DFT results

[r2SCAN] gittinsite (CaZrSi2O7), neutral O monovacancy, 2b site (0, 0.23, 0.5), under O-rich conditions: unrelaxed formation energy = 6.74 eV, change of net moment = 0.0 μB
[r²SCAN with HSE06 band edges] CuScS2 in P3m1, Cu monovacancy: transition level above valence band (0/-1) = 0.03 eV, transition level below conduction band (0/-1) = 1.86 eV
[r²SCAN with HSE06 band edges] BaIn2O4 in P21/m, interstitial H, in the growth that favours it most: formation energy with Fermi level in mid gap = -0.03 eV
[r²SCAN+rVV10] BaSrMnSe3(001) surface in Pnma, Mn-terminated, with Se beneath, from the bulk band edges: electron affinity = 3.16 eV
[r2SCAN] monoclinic HfO2 in P21/c, In on Hf's site next to N on O's site: transition level above valence band (+4/+3) = 0.02 eV, transition level above valence band (+3/+1) = 0.76 eV, transition level above valence band (+1/-2) = 1.31 eV
[r²SCAN with HSE06 band edges] niocalite (Ca7NbSi4O17F), H in an interstitial position, at the allowed chemical potentials that minimize its formation energy (remark: further charges may be stable): formation energy with Fermi level at valence band top (charge +1) = -1.67 eV, formation energy with Fermi level at valence band top (charge -1) = 6.33 eV
[r2SCAN] Ca3NiAg in P21/m, (10-1) surface, ending in CaAg over Ca: work function = 3.01 eV
[r2SCAN] La3CuSiS7(11-20) surface in P63, La-terminated, with LaS beneath: outer atoms move out from slab middle (La) = -0.29 Å
[r2SCAN] Cr2C(111) surface in Pbcn, Cr-terminated, with Cr and Cr beneath: work function = 3.76 eV
[r²SCAN with HSE06 band edges] CaGeO3 garnet, O monovacancy, 16f lattice site located at 0.07, 0.33, 0.03 (remark: further charges may be stable): zero phonon line (hole capture at charge 0) = 2.62 eV, relaxation energy (hole capture at charge 0) = 1.10 eV, mean phonon energy (hole capture at charge 0) = 58 meV, lower bound on the Huang Rhys factor (hole capture at charge 0) = 19.0, classical barrier to nonradiative capture (hole capture at charge 0) = 0.53 eV, emission peak if radiative (hole capture at charge 0) = 1.52 eV
[r²SCAN+rVV10 with HSE06 band edges] In2AsP in I-42d, As on P's site, in the growth that favours it most: formation energy with Fermi level in mid gap = -0.01 eV
[r2SCAN] Sc2RhCuGa4(001) surface in Amm2, Sc-terminated, with 2 Ga and Rh beneath: work function = 3.53 eV
[HSE06] ZnTe, W in an interstitial position: zero phonon line (electron capture at charge +2) = 1.42 eV, relaxation energy (electron capture at charge +2) = 0.16 eV, mean phonon energy (electron capture at charge +2) = 19 meV, lower bound on the Huang Rhys factor (electron capture at charge +2) = 8.4, classical barrier to nonradiative capture (electron capture at charge +2) = 2.46 eV, emission peak if radiative (electron capture at charge +2) = 1.26 eV
[r2SCAN] Cu2ZnSnS4(101) surface in I-42m, terminated by half a plane of Zn, with S beneath: mean surface energy = 0.64 J/m², mean tensile surface stress averaged over directions = -0.2 N/m
[HSE06] Sb2S2.25Se0.75 in Pnma, random alloy: calculated band gap = 1.71 eV
[r²SCAN with HSE06 band edges] K2ZnSb(SH)S3 in P-1, Cl substituting for S, site multiplicity 2, Wyckoff letter i, coordinates 0.01, 0.8, 0.29: zero phonon line (hole capture at charge 0) = 1.93 eV, relaxation energy (hole capture at charge 0) = 0.96 eV, mean phonon energy (hole capture at charge 0) = 18 meV, lower bound on the Huang Rhys factor (hole capture at charge 0) = 52.8, classical barrier to nonradiative capture (hole capture at charge 0) = 0.24 eV, emission peak if radiative (hole capture at charge 0) = 0.97 eV